Sr-substituted polar orthorhombic HfO2 with Sr on 3.12% of cation sites and 1.56% of the O sites vacant to compensate it, (001)-oriented film at +2% biaxial strain, single Hf31SrO63 special quasirandom structure
functional: r2SCAN+rVV10
mean Bader charge of Sr: 1.60 e
mean Bader charge of Hf: 2.73 e
mean Bader charge of O: -1.37 e